PbZnS2 (P-6m2); rVV10; formation energy per atom: -0.53 eV atom⁻¹
Sn3GeO8 (Immm), +2.25% shear strain between [010] and [100]; PET-OMat-S (machine-learned potential); strain energy Es: 1.969 meV atom⁻¹; shearing stress (τ): 2.331 GPa